Relaxed structures from a DFT study of these cases:
- N on Si's site with added H near the interface of Si4O5N2 on Si(001)
- N on Si's site near the interface of Si4O5N2 on Si(001)

They can include metastable forms and reference structures, such as a clean host or a free molecule. Learned potentials proposed many of the starting structures, and made any amorphous part.

A periodic cell (H6N23O54Si153, net moment 1 μB), relaxed in HSE06:
236
Lattice="11.5491 0 0 0 11.5491 0 -0.5436 -0.5228 28.8671" pbc="T T T"
O 10.918 7.291 0.162
O 0.393 11.378 0.338
O 3.3 11.346 0.353
Si 10.301 11.43 0.532
Si 9.304 3.84 0.579
O 5.144 6.047 0.624
Si 4.942 11.264 0.636
Si 2.199 3.572 0.662
Si 4.572 7.557 0.688
Si 5.183 3.3 0.836
Si 9.479 7.46 1.002
Si 2.272 7.607 1.051
Si 1.845 11.376 1.151
Si 9.566 1.805 1.843
O 5.551 8.095 1.873
Si 1.799 5.54 2.046
Si 9.559 9.59 1.98
Si 5.463 5.251 2.059
Si 5.484 1.477 2.154
Si 9.382 5.53 2.231
Si 1.841 1.856 2.26
Si 5.533 9.687 2.308
Si 1.816 9.447 2.407
Si 7.586 1.752 3.29
Si 11.352 1.893 3.443
Si 7.395 5.627 3.429
Si 11.4 5.584 3.443
Si 7.621 9.678 3.406
Si 3.648 5.586 3.53
Si 11.336 9.483 3.541
Si 3.701 1.757 3.656
Si 3.689 9.599 3.762
Si 7.501 7.637 4.719
Si 11.357 -0.07 4.808
Si 7.587 -0.039 4.838
Si 7.507 3.688 4.766
Si 11.351 7.524 4.832
Si 3.7 3.72 4.945
Si 11.367 3.744 4.891
Si 3.697 7.544 4.892
Si 3.64 -0.068 5.075
Si 5.66 -0.086 6.237
Si 9.475 -0.068 6.226
Si 5.652 3.718 6.239
Si 9.413 3.761 6.221
Si 1.732 7.571 6.202
Si 5.642 7.593 6.197
Si 9.405 7.571 6.161
Si 1.662 -0.076 6.273
Si 1.737 3.728 6.258
Si 1.705 9.512 7.549
Si 9.443 9.511 7.542
Si 1.712 1.825 7.625
Si 5.632 1.81 7.604
Si 9.452 1.835 7.605
Si 1.738 5.676 7.601
Si 5.652 5.676 7.576
Si 9.416 5.707 7.612
Si 5.616 9.519 7.564
Si 3.677 1.816 8.91
Si 3.695 5.684 8.924
Si 3.646 9.545 8.877
Si 7.527 9.529 8.934
Si 11.364 9.527 8.93
Si 7.53 1.807 8.972
Si 11.366 1.827 8.99
Si 7.509 5.716 9.013
Si 11.373 5.719 8.99
Si -0.172 -0.127 10.336
Si 3.658 -0.098 10.26
Si 7.522 -0.126 10.338
Si 3.682 3.731 10.262
Si 7.514 3.74 10.294
Si -0.178 3.756 10.313
Si 3.654 7.644 10.258
Si -0.128 7.683 10.37
Si 7.481 7.677 10.376
Si 1.772 3.744 11.638
Si 9.431 3.687 11.63
Si 5.588 3.759 11.636
Si 1.785 -0.101 11.684
Si 5.546 -0.093 11.65
Si 9.453 -0.135 11.698
Si 9.461 7.663 11.662
Si 5.483 7.78 11.711
Si 1.839 7.693 11.768
Si 9.473 5.657 12.854
Si 5.506 5.761 12.867
Si 1.744 1.828 13.032
Si 5.55 1.819 12.996
Si 9.434 1.787 13.049
Si 1.772 5.659 12.987
Si 9.453 9.527 13.114
Si 2.113 9.659 13.202
Si 5.293 9.704 13.213
Si 7.495 5.808 14.038
N 3.708 9.983 14.099
Si -0.212 5.469 14.246
Si -0.184 1.724 14.412
Si 7.467 1.726 14.363
Si 3.66 1.795 14.406
Si 3.691 5.675 14.351
Si -0.032 9.462 14.417
Si 7.43 9.637 14.525
Si 7.309 3.869 15.246
Si -0.115 7.383 15.537
Si 3.722 11.221 15.469
Si 7.494 7.552 15.613
Si 3.59 3.769 15.736
Si -0.187 -0.201 15.809
Si -0.29 3.614 15.801
Si 7.614 -0.028 16.039
Si 3.724 7.335 16.041
Si 9.041 3.853 16.709
Si 5.603 4.392 16.774
Si 9.478 7.073 16.77
Si 1.835 0.004 16.913
H 2.091 1.488 16.936
Si 1.668 4.315 17.043
Si 5.795 6.729 16.995
Si 1.644 6.802 16.966
Si 5.537 -0.15 17.191
N 9.283 5.41 17.402
Si 9.663 -0.065 17.467
O 8.269 2.707 17.683
O 5.306 10.033 18.125
N 5.588 1.254 18.316
O 6.007 3.853 18.304
O 1.325 7.754 18.267
N 9.772 7.601 18.41
O 9.475 10.192 18.433
O 10.193 1.087 18.533
Si 6.87 2.495 18.507
O 1.951 3.631 18.511
O 6.3 6.882 18.544
Si 9.704 5.978 18.942
Si 1.841 -0.139 19.293
Si 9.392 8.906 19.412
O 11.128 5.41 19.463
O 3.404 8.6 19.542
Si 4.413 9.873 19.497
N 3.548 -0.174 19.568
Si 4.521 1.25 19.723
Si 1.801 8.306 19.698
N 1.039 1.407 19.869
Si 7.159 7.014 19.908
Si 10.863 1.268 20.014
O 7.404 2.193 19.993
Si 1.909 2.964 19.987
N 7.808 8.621 20.002
N 1.186 9.93 20.038
N 8.504 5.889 20.135
N 3.468 2.448 20.521
O 1.371 7.037 20.703
O 5.413 9.655 20.745
O 7.565 -0.367 20.804
Si 0.448 5.643 20.818
O 10.376 8.994 20.751
O 10.613 -0.054 20.895
O 10.168 2.445 20.896
O 1.313 4.221 20.938
H 6.168 6.807 20.966
Si 7.006 9.688 21.048
Si 7.046 1.126 21.172
Si -0.091 10.154 21.171
N 5.367 1.108 21.265
Si 9.026 5.611 21.74
Si 3.887 1.546 22.02
N 10.76 5.834 22.039
H 2.922 0.445 22.055
Si 9.253 2.627 22.247
O 8.642 4.115 22.209
O 7.975 1.632 22.391
O 8.097 6.652 22.569
O 7.283 9.217 22.584
O 0.551 10.349 22.66
Si 7.215 7.775 23.317
O 5.63 7.391 23.383
O 3.972 1.995 23.589
O 10.139 2.395 23.567
H 1.269 4.734 23.742
Si 10.96 6.149 23.726
O 10.795 7.734 24.079
Si 1.012 10.874 24.151
N 0.856 5.451 24.321
O 2.512 -0.067 24.358
H 7.077 4.363 24.364
O 3.23 8.072 24.352
O 9.642 5.527 24.46
O 0.05 0.53 24.616
Si 4.708 7.497 24.707
Si 3.595 1.032 24.887
Si 10.486 1.642 24.949
N 7.822 7.739 24.92
N 0.883 9.47 25.119
N 7.113 4.947 25.185
Si 8.385 6.084 25.322
O 4.916 0.258 25.417
O 4.609 6.021 25.402
Si 10.911 8.742 25.35
O 9.787 9.893 25.471
O 9.22 0.898 25.628
Si 2.197 8.486 25.552
N 5.372 8.615 25.835
O 11.008 2.762 25.98
Si 1.346 5.538 25.973
Si 7.054 8.827 26.037
N 7.27 10.549 26.042
O 3.059 1.967 26.094
Si 5.744 5.142 26.189
O 1.811 7.063 26.226
Si 8.901 11 26.275
O 2.476 4.462 26.397
Si 5.923 -0.085 26.66
O 10.904 7.898 26.722
O 2.954 9.362 26.666
N 5.104 3.674 26.81
N 8.877 6.162 26.944
Si 3.41 3.285 27.008
N 0 5.24 27.01
Si 4.449 9.1 27.188
O 6.467 1.296 27.311
Si -0.403 3.601 27.349
O 6.308 6.026 27.439
Si 10.465 6.503 27.428
O 7.456 8.379 27.55
Si 6.072 2.748 27.945
Si 7.638 6.8 27.949
N 5.085 10.544 27.89
O 9.22 11.007 27.868
O 0.709 2.837 28.224
O 9.873 3.579 28.309
O 4.377 7.905 28.254
O 7.424 3.424 28.512
H 1.213 7.318 28.559
N 3.186 2.99 28.725

A periodic cell (H6N23O54Si153, charge -1), relaxed in HSE06:
236
Lattice="11.5491 0 0 0 11.5491 0 -0.5436 -0.5228 28.8671" pbc="T T T"
O 10.905 7.284 0.161
O 0.372 11.349 0.332
O 3.276 11.314 0.343
Si 10.28 11.418 0.528
Si 9.292 3.829 0.58
O 5.121 6.027 0.612
Si 4.918 11.244 0.635
Si 2.184 3.558 0.662
Si 4.549 7.538 0.678
Si 5.167 3.286 0.833
Si 9.464 7.441 1.005
Si 2.25 7.582 1.053
Si 1.823 11.348 1.147
Si 9.543 1.786 1.841
O 5.533 8.074 1.856
Si 9.531 9.572 1.979
Si 5.453 1.456 2.14
Si 5.44 5.237 2.054
Si 1.774 5.515 2.054
Si 9.359 5.511 2.236
Si 1.817 1.83 2.252
Si 5.506 9.662 2.307
Si 1.789 9.422 2.409
Si 7.55 1.717 3.275
Si 11.329 1.86 3.444
Si 7.363 5.601 3.425
Si 7.59 9.647 3.407
Si 11.373 5.549 3.458
Si 3.626 5.556 3.533
Si 11.307 9.451 3.545
Si 3.674 1.723 3.651
Si 3.663 9.563 3.764
Si 7.448 3.646 4.743
Si 7.462 7.603 4.722
Si 7.547 -0.067 4.834
Si 11.317 7.492 4.843
Si 11.326 11.446 4.814
Si 3.667 3.682 4.942
Si 11.329 3.7 4.905
Si 3.666 7.51 4.9
Si 3.611 11.447 5.074
Si 9.431 -0.105 6.22
Si 5.61 3.672 6.246
Si 9.337 3.697 6.193
Si 1.701 7.531 6.212
Si 9.36 7.526 6.164
Si 5.608 7.555 6.212
Si 5.626 11.425 6.245
Si 1.712 3.68 6.264
Si 1.635 11.433 6.277
Si 9.385 9.476 7.534
Si 1.685 1.777 7.639
Si 5.585 1.764 7.622
Si 9.377 1.791 7.605
Si 1.706 5.626 7.605
Si 5.606 5.628 7.585
Si 9.343 5.628 7.578
Si 1.672 9.474 7.559
Si 5.574 9.482 7.58
Si 11.297 5.618 8.927
Si 3.609 9.498 8.903
Si 11.303 9.488 8.905
Si 3.644 1.74 8.953
Si 7.465 1.727 9.012
Si 11.304 1.797 8.955
Si 3.66 5.646 8.951
Si 7.463 5.657 9.02
Si 7.482 9.489 8.956
Si 11.304 7.573 10.247
Si 3.59 -0.174 10.329
Si 11.295 -0.138 10.282
Si -0.187 3.696 10.316
Si 3.659 3.676 10.275
Si 7.495 3.677 10.308
Si 3.587 7.607 10.3
Si 7.417 7.625 10.381
Si 7.411 11.345 10.422
Si 9.426 3.649 11.637
Si 5.57 3.668 11.647
Si 1.642 7.619 11.639
Si 9.413 7.628 11.629
Si 1.65 -0.21 11.655
Si 9.406 -0.149 11.69
Si 1.768 3.663 11.673
Si 5.443 7.734 11.758
Si 5.428 11.288 11.818
Si 9.488 5.635 12.836
Si 5.527 5.69 12.841
Si 1.767 5.643 12.943
Si 1.758 1.708 13.041
Si 5.557 1.735 13.029
Si 1.88 9.481 13.044
Si 9.454 1.764 13.076
Si 9.424 9.508 13.077
Si 5.391 9.501 13.492
Si 7.52 5.794 14.02
Si -0.193 5.484 14.236
Si 3.717 5.772 14.307
Si -0.114 9.45 14.29
Si 3.691 1.629 14.441
Si -0.145 1.724 14.448
Si 7.486 1.727 14.39
Si 7.545 9.636 14.528
N 4.362 9.423 15.012
Si 7.351 3.881 15.266
Si -0.067 7.432 15.486
Si 7.602 7.553 15.58
Si 3.66 3.78 15.68
Si 3.948 7.784 15.747
Si 3.907 11.041 15.72
Si -0.129 -0.253 15.774
Si -0.219 3.662 15.81
Si 7.678 -0.019 16.058
Si 9.103 3.885 16.719
Si 5.634 4.477 16.765
Si 1.846 7.041 16.792
Si 9.564 7.098 16.752
Si 1.895 -0.054 16.914
H 2.179 1.428 16.859
Si 5.832 6.84 16.92
Si 1.804 4.429 16.989
Si 5.642 -0.089 17.306
Si 9.739 -0.044 17.442
N 9.33 5.447 17.395
O 8.324 2.785 17.742
O 1.48 7.87 18.176
O 6.046 3.95 18.305
O 5.457 10.101 18.273
N 5.667 1.342 18.381
N 9.805 7.646 18.403
O 9.514 10.244 18.446
O 10.261 1.124 18.506
O 2.026 3.758 18.491
O 6.327 6.985 18.49
Si 6.918 2.602 18.553
Si 9.722 6.022 18.929
Si 1.892 -0.078 19.281
Si 9.422 8.951 19.404
O 11.14 5.445 19.453
N 3.6 -0.107 19.591
O 3.471 8.667 19.593
Si 4.478 9.942 19.576
Si 4.569 1.324 19.748
Si 1.862 8.372 19.653
N 1.093 1.488 19.838
Si 7.171 7.082 19.866
Si 10.92 1.323 19.986
Si 1.96 3.051 19.952
N 7.837 8.681 20.011
N 1.233 9.983 20.025
O 7.427 2.307 20.056
N 8.512 5.944 20.114
N 3.509 2.527 20.525
O 1.384 7.098 20.632
O 10.409 9.044 20.744
O 7.588 -0.301 20.823
Si 0.472 5.703 20.788
O 10.684 0.005 20.88
O 10.206 2.483 20.881
O 1.351 4.291 20.921
H 6.176 6.861 20.919
O 5.442 9.714 20.855
Si 7.05 9.745 21.076
Si -0.048 10.195 21.149
Si 7.071 1.195 21.197
N 5.392 1.174 21.305
Si 9.044 5.655 21.712
H 2.918 0.526 22.05
Si 3.9 1.614 22.029
N 10.782 5.886 22.019
Si 9.295 2.665 22.232
O 8.687 4.155 22.19
O 8.017 1.676 22.415
O 8.109 6.674 22.563
O 7.352 9.256 22.606
O 0.573 10.366 22.652
Si 7.241 7.805 23.312
O 5.65 7.433 23.37
O 3.974 2.032 23.61
O 10.181 2.425 23.556
H 1.28 4.757 23.724
Si 10.966 6.168 23.712
O 10.799 7.748 24.082
Si 1.019 10.885 24.145
O 2.518 -0.053 24.35
H 7.085 4.369 24.347
N 0.856 5.459 24.313
O 3.236 8.072 24.342
O 9.651 5.541 24.45
O 0.052 0.535 24.619
Si 4.72 7.505 24.692
Si 3.596 1.046 24.888
Si 10.488 1.652 24.936
N 7.829 7.743 24.922
N 0.888 9.479 25.114
N 7.121 4.944 25.176
Si 8.39 6.087 25.312
O 4.911 0.262 25.419
O 4.623 6.019 25.37
Si 10.914 8.752 25.354
Si 2.2 8.488 25.54
O 9.79 9.901 25.472
O 9.213 0.904 25.6
N 5.375 8.61 25.836
O 10.994 2.764 25.984
Si 1.341 5.541 25.966
Si 7.056 8.826 26.04
N 7.266 10.549 26.042
O 3.05 1.968 26.101
Si 5.746 5.138 26.173
O 1.808 7.067 26.216
Si 8.896 11.011 26.265
O 2.474 4.468 26.391
Si 5.914 -0.091 26.663
O 10.902 7.904 26.724
O 2.957 9.363 26.652
N 5.098 3.675 26.805
N 8.875 6.162 26.936
Si 3.402 3.289 27.01
N -0.005 5.242 27.006
Si 4.445 9.089 27.186
O 6.456 1.29 27.313
Si -0.412 3.604 27.351
O 6.303 6.024 27.425
Si 10.461 6.507 27.427
O 7.454 8.373 27.553
Si 6.061 2.745 27.945
Si 7.635 6.791 27.945
N 5.077 10.531 27.891
O 9.212 11.023 27.858
O 0.7 2.833 28.217
O 4.353 7.886 28.241
O 9.867 3.584 28.316
O 7.417 3.417 28.503
H 1.195 7.287 28.559
N 3.172 2.986 28.722

A periodic cell (H6N23O54Si153, charge -1), relaxed in HSE06:
236
Lattice="11.5491 0 0 0 11.5491 0 -0.5436 -0.5228 28.8671" pbc="T T T"
O 10.918 7.29 0.158
O 0.393 11.381 0.337
O 3.299 11.347 0.352
Si 10.3 11.43 0.533
Si 9.305 3.838 0.577
O 5.14 6.05 0.623
Si 4.941 11.265 0.636
Si 2.198 3.574 0.661
Si 4.571 7.561 0.688
Si 5.181 3.301 0.836
Si 9.48 7.461 1.001
Si 2.271 7.612 1.053
Si 1.844 11.379 1.152
Si 9.566 1.806 1.845
O 5.554 8.099 1.868
Si 1.8 5.543 2.045
Si 9.559 9.591 1.982
Si 5.462 5.254 2.059
Si 5.483 1.479 2.153
Si 9.383 5.531 2.228
Si 1.841 1.859 2.261
Si 5.533 9.69 2.31
Si 1.816 9.452 2.411
Si 7.585 1.755 3.292
Si 11.352 1.895 3.446
Si 7.395 5.63 3.427
Si 11.401 5.587 3.442
Si 7.621 9.681 3.41
Si 3.648 5.589 3.532
Si 11.335 9.486 3.546
Si 3.701 1.759 3.658
Si 3.689 9.602 3.765
Si 7.501 7.638 4.722
Si 11.356 -0.066 4.814
Si 7.588 -0.035 4.843
Si 7.505 3.693 4.766
Si 11.352 7.526 4.835
Si 3.7 3.723 4.948
Si 11.367 3.748 4.891
Si 3.697 7.546 4.895
Si 3.64 -0.065 5.079
Si 5.661 -0.081 6.243
Si 9.475 -0.06 6.234
Si 5.652 3.723 6.242
Si 9.413 3.77 6.219
Si 1.733 7.573 6.206
Si 5.642 7.595 6.202
Si 9.405 7.574 6.165
Si 1.663 -0.071 6.279
Si 1.737 3.733 6.261
Si 9.443 9.514 7.546
Si 1.712 1.831 7.63
Si 5.633 1.816 7.609
Si 9.452 1.85 7.607
Si 1.739 5.678 7.608
Si 5.652 5.678 7.583
Si 9.417 5.71 7.618
Si 1.706 9.515 7.553
Si 5.617 9.522 7.569
Si 3.677 1.823 8.916
Si 3.696 5.686 8.933
Si 3.647 9.547 8.883
Si 7.528 9.532 8.939
Si 11.364 9.53 8.935
Si 7.531 1.823 8.977
Si 11.364 1.842 8.995
Si 7.51 5.72 9.021
Si 11.374 5.723 8.997
Si -0.18 -0.115 10.329
Si 3.658 -0.092 10.263
Si 7.529 -0.114 10.332
Si 3.683 3.736 10.276
Si 7.507 3.75 10.311
Si -0.169 3.766 10.332
Si 3.655 7.647 10.266
Si -0.126 7.686 10.377
Si 7.478 7.679 10.385
Si 5.558 -0.079 11.639
Si 9.431 3.692 11.638
Si 1.773 -0.087 11.671
Si 9.453 -0.139 11.701
Si 1.782 3.76 11.667
Si 5.581 3.778 11.663
Si 9.461 7.661 11.668
Si 5.482 7.778 11.723
Si 1.84 7.694 11.776
Si 9.469 5.658 12.868
Si 5.467 5.775 12.912
Si 1.754 1.828 13.041
Si 5.545 1.822 13.001
Si 9.436 1.784 13.05
Si 1.805 5.674 13.027
Si 9.453 9.522 13.124
Si 2.109 9.679 13.178
Si 5.293 9.724 13.191
Si 7.484 5.81 14.045
N 3.702 10.098 13.984
Si -0.207 5.473 14.248
Si -0.182 1.723 14.413
Si 7.468 1.726 14.36
Si 3.666 1.796 14.428
Si -0.021 9.443 14.419
Si 3.686 5.788 14.463
Si 7.42 9.612 14.528
Si 7.3 3.865 15.25
Si 3.726 11.19 15.461
Si -0.081 7.37 15.561
Si 7.462 7.532 15.643
Si 3.592 3.792 15.732
Si -0.182 -0.212 15.801
Si -0.277 3.613 15.802
Si 7.611 -0.04 16.028
Si 3.731 7.64 16.004
Si 9.046 3.846 16.697
Si 5.602 4.397 16.782
Si 9.48 7.069 16.755
Si 1.844 0.003 16.897
H 2.072 1.491 16.941
Si 1.745 6.803 16.941
Si 1.679 4.334 17.044
Si 5.696 6.729 16.992
Si 5.535 -0.164 17.185
N 9.287 5.402 17.395
Si 9.663 -0.074 17.456
O 8.275 2.698 17.677
O 5.33 10.04 18.153
N 5.588 1.249 18.311
O 6.015 3.85 18.314
O 1.341 7.711 18.271
N 9.772 7.594 18.405
O 9.473 10.187 18.431
O 10.194 1.075 18.53
Si 6.873 2.49 18.496
O 1.948 3.625 18.513
O 6.276 6.872 18.539
Si 9.702 5.971 18.93
Si 1.842 -0.149 19.276
Si 9.388 8.896 19.402
O 11.118 5.396 19.468
Si 4.416 9.868 19.504
N 3.547 -0.181 19.573
O 3.407 8.595 19.564
Si 4.521 1.245 19.712
Si 1.804 8.289 19.686
N 1.04 1.397 19.867
Si 7.145 7.006 19.884
Si 10.866 1.258 20.006
O 7.412 2.179 19.983
Si 1.907 2.958 19.98
N 7.803 8.611 19.994
N 1.183 9.918 20.024
N 8.499 5.886 20.127
N 3.466 2.442 20.519
O 1.366 7.031 20.714
O 10.368 8.988 20.749
Si 0.447 5.636 20.811
O 5.409 9.651 20.763
O 7.568 11.171 20.807
O 10.616 -0.059 20.897
O 10.172 2.435 20.893
O 1.312 4.213 20.943
H 6.175 6.803 20.965
Si 7.006 9.677 21.041
Si 7.048 1.117 21.161
Si -0.091 10.144 21.155
N 5.369 1.105 21.259
Si 9.023 5.603 21.725
Si 3.888 1.539 22.009
N 10.755 5.827 22.037
H 2.928 0.434 22.058
Si 9.251 2.619 22.236
O 8.642 4.108 22.205
O 7.974 1.625 22.385
O 8.101 6.632 22.583
O 7.291 9.206 22.58
O 0.552 10.336 22.651
Si 7.218 7.766 23.308
O 5.631 7.385 23.383
O 3.97 1.99 23.583
O 10.132 2.392 23.565
H 1.307 4.777 23.718
Si 10.955 6.143 23.717
O 10.787 7.728 24.076
Si 1.01 10.866 24.137
N 0.854 5.45 24.319
O 2.508 -0.072 24.358
H 7.077 4.364 24.361
O 3.229 8.067 24.352
O 9.649 5.52 24.473
O 0.045 0.521 24.607
Si 4.709 7.495 24.705
Si 3.593 1.029 24.878
Si 10.485 1.637 24.94
N 7.819 7.735 24.918
N 0.881 9.464 25.114
N 7.114 4.944 25.185
Si 8.385 6.082 25.318
Si 10.909 8.736 25.344
O 4.913 0.255 25.415
O 4.61 6.019 25.403
Si 2.195 8.482 25.55
O 9.786 9.887 25.473
O 9.222 0.895 25.629
N 5.371 8.615 25.833
O 11.013 2.752 25.977
Si 1.344 5.535 25.968
Si 7.053 8.825 26.032
N 7.269 10.547 26.041
O 3.061 1.965 26.09
Si 5.745 5.14 26.187
O 1.813 7.059 26.228
Si 8.901 10.997 26.275
O 2.475 4.46 26.393
Si 5.92 -0.086 26.656
O 10.905 7.893 26.718
O 2.951 9.36 26.663
N 5.103 3.673 26.809
N 8.874 6.162 26.943
Si 3.409 3.283 27.005
N -0.002 5.236 27.006
Si 4.447 9.1 27.186
O 6.463 1.294 27.309
Si -0.403 3.595 27.343
O 6.307 6.023 27.44
Si 10.464 6.5 27.424
O 7.452 8.378 27.547
Si 6.07 2.747 27.945
Si 7.637 6.8 27.948
N 5.083 10.543 27.888
O 9.219 11.004 27.868
O 0.709 2.837 28.224
O 9.871 3.573 28.301
O 4.375 7.904 28.251
O 7.423 3.42 28.51
H 1.212 7.322 28.562
N 3.185 2.99 28.722

A periodic cell (H6N23O54Si153, net moment 1 μB), relaxed in HSE06:
236
Lattice="11.5491 0 0 0 11.5491 0 -0.5436 -0.5228 28.8671" pbc="T T T"
O 10.908 7.282 0.163
O 3.281 11.317 0.347
O 0.375 11.351 0.334
Si 10.284 11.418 0.525
Si 9.292 3.83 0.577
O 5.128 6.028 0.615
Si 4.923 11.245 0.632
Si 2.185 3.558 0.661
Si 4.554 7.537 0.679
Si 5.169 3.286 0.83
Si 9.467 7.441 1.002
Si 2.254 7.58 1.048
Si 1.827 11.349 1.146
Si 9.548 1.787 1.838
O 5.53 8.071 1.866
Si 9.537 9.571 1.975
Si 5.459 1.457 2.139
Si 5.445 5.235 2.053
Si 1.778 5.515 2.053
Si 9.364 5.511 2.234
Si 1.821 1.831 2.251
Si 5.51 9.662 2.304
Si 1.794 9.42 2.404
Si 7.557 1.718 3.272
Si 11.333 1.862 3.44
Si 7.37 5.601 3.424
Si 7.596 9.648 3.402
Si 11.378 5.549 3.454
Si 3.63 5.558 3.53
Si 11.312 9.452 3.539
Si 3.68 1.724 3.647
Si 3.667 9.565 3.759
Si 7.459 3.647 4.742
Si 7.47 7.606 4.716
Si 7.555 -0.067 4.829
Si 11.324 7.493 4.837
Si 11.333 11.447 4.807
Si 3.674 3.684 4.937
Si 11.337 3.7 4.901
Si 3.673 7.512 4.894
Si 3.617 11.449 5.068
Si 9.44 -0.106 6.214
Si 5.618 3.673 6.239
Si 9.35 3.697 6.194
Si 1.708 7.532 6.204
Si 9.368 7.528 6.158
Si 5.616 7.556 6.204
Si 5.633 11.425 6.237
Si 1.641 -0.113 6.269
Si 1.721 3.682 6.26
Si 1.68 9.476 7.547
Si 9.394 9.477 7.53
Si 1.694 1.777 7.633
Si 5.595 1.764 7.613
Si 9.387 1.786 7.602
Si 1.715 5.63 7.599
Si 5.617 5.629 7.575
Si 9.352 5.632 7.574
Si 5.587 9.484 7.571
Si 3.655 1.747 8.942
Si 3.672 5.642 8.94
Si 11.307 5.617 8.922
Si 3.618 9.499 8.886
Si 7.491 9.491 8.95
Si 11.317 9.491 8.899
Si 7.473 1.729 9.005
Si 11.316 1.8 8.951
Si 7.471 5.655 9.012
Si 11.303 7.578 10.24
Si 3.627 -0.174 10.311
Si 11.297 -0.14 10.28
Si -0.185 3.698 10.315
Si 3.671 3.678 10.27
Si 7.501 3.678 10.299
Si 3.624 7.61 10.279
Si 7.432 7.624 10.368
Si 7.427 11.348 10.412
Si 1.685 -0.132 11.629
Si 9.427 3.65 11.631
Si 5.58 3.669 11.641
Si 1.674 7.54 11.603
Si 9.418 7.623 11.629
Si 9.412 -0.139 11.694
Si 1.775 3.664 11.66
Si 5.466 7.725 11.75
Si 5.45 11.301 11.813
Si 9.484 5.631 12.834
Si 5.532 5.685 12.838
Si 1.588 9.478 12.902
Si 5.561 1.743 13.028
Si 1.77 5.614 12.964
Si 1.76 1.74 13.063
Si 9.448 1.774 13.078
Si 9.39 9.51 13.065
Si 5.407 9.501 13.475
Si 7.519 5.798 14.02
Si -0.203 5.475 14.235
Si 3.725 5.758 14.306
Si 3.697 1.643 14.444
Si -0.156 1.736 14.449
Si 7.482 1.733 14.395
Si -0.21 9.448 14.38
Si 7.537 9.64 14.546
N 4.233 9.426 14.893
Si 7.345 3.889 15.268
Si -0.08 7.404 15.508
Si 7.596 7.552 15.583
Si 3.658 3.781 15.693
Si 3.923 7.78 15.721
Si 3.887 11.045 15.701
Si -0.139 -0.218 15.798
Si -0.228 3.666 15.822
Si 7.669 -0.009 16.067
Si 9.089 3.883 16.726
Si 5.628 4.485 16.77
Si 1.84 7.036 16.803
Si 9.546 7.091 16.77
Si 1.891 -0.055 16.928
H 2.183 1.424 16.856
Si 5.82 6.855 16.922
Si 1.798 4.425 17
Si 5.628 -0.093 17.306
N 9.315 5.443 17.403
Si 9.723 -0.038 17.463
O 8.307 2.773 17.731
O 1.476 7.877 18.173
O 6.04 3.951 18.302
O 5.435 10.091 18.255
N 5.649 1.34 18.372
N 9.799 7.641 18.41
O 9.509 10.235 18.442
O 10.245 1.128 18.517
O 2.02 3.75 18.492
O 6.318 6.993 18.486
Si 6.904 2.596 18.552
Si 9.712 6.016 18.941
Si 1.883 -0.082 19.297
Si 9.415 8.947 19.414
O 11.133 5.438 19.452
N 3.592 -0.112 19.585
O 3.463 8.661 19.591
Si 4.469 9.936 19.574
Si 1.854 8.37 19.659
Si 4.558 1.32 19.751
N 1.084 1.483 19.839
Si 7.161 7.081 19.872
Si 10.91 1.322 19.999
O 7.417 2.3 20.048
Si 1.952 3.046 19.959
N 7.829 8.679 20.012
N 1.224 9.98 20.028
N 8.499 5.94 20.118
N 3.501 2.522 20.526
O 1.375 7.093 20.626
O 10.403 9.04 20.747
O 7.583 -0.302 20.816
Si 0.462 5.698 20.793
O 5.439 9.714 20.845
O 10.674 -0.001 20.882
O 10.199 2.484 20.888
O 1.341 4.286 20.92
H 6.158 6.859 20.916
Si 7.045 9.745 21.08
Si 7.066 1.192 21.198
Si -0.055 10.192 21.16
N 5.386 1.17 21.301
Si 9.035 5.655 21.72
H 2.916 0.521 22.049
Si 3.896 1.61 22.035
N 10.774 5.886 22.019
Si 9.287 2.667 22.241
O 8.675 4.155 22.19
O 8.009 1.675 22.414
O 8.1 6.682 22.557
O 7.345 9.259 22.607
O 0.573 10.365 22.654
Si 7.235 7.808 23.318
O 5.645 7.436 23.37
O 3.972 2.031 23.611
O 10.175 2.427 23.561
H 1.255 4.732 23.732
Si 10.963 6.168 23.715
O 10.8 7.747 24.084
Si 1.018 10.885 24.151
O 2.517 -0.053 24.35
N 0.852 5.455 24.311
O 3.234 8.078 24.343
H 7.082 4.363 24.354
O 9.643 5.542 24.443
O 0.05 0.537 24.615
Si 4.716 7.508 24.694
Si 3.595 1.044 24.892
Si 10.487 1.653 24.94
N 7.827 7.744 24.924
N 0.886 9.48 25.118
N 7.118 4.945 25.178
Si 8.386 6.087 25.313
O 4.912 0.262 25.419
O 4.619 6.022 25.372
Si 10.913 8.753 25.356
Si 2.198 8.488 25.543
O 9.788 9.902 25.471
O 9.213 0.905 25.605
N 5.375 8.611 25.838
O 10.999 2.764 25.984
Si 1.339 5.539 25.964
Si 7.055 8.827 26.043
N 7.267 10.549 26.042
O 3.05 1.966 26.104
Si 5.743 5.141 26.174
O 1.804 7.065 26.212
Si 8.897 11.011 26.265
O 2.471 4.466 26.39
Si 5.916 -0.089 26.661
O 10.9 7.905 26.727
O 2.954 9.359 26.66
N 5.097 3.677 26.805
N 8.875 6.161 26.937
Si 3.401 3.289 27.008
N -0.005 5.242 27.006
Si 4.445 9.09 27.187
O 6.459 1.292 27.312
Si -0.412 3.604 27.351
O 6.302 6.025 27.427
Si 10.461 6.506 27.427
O 7.455 8.374 27.555
Si 6.062 2.747 27.941
Si 7.634 6.791 27.944
N 5.079 10.534 27.891
O 9.213 11.022 27.859
O 0.698 2.834 28.222
O 4.361 7.893 28.25
O 9.865 3.582 28.314
O 7.414 3.42 28.508
H 1.198 7.283 28.554
N 3.172 2.987 28.723
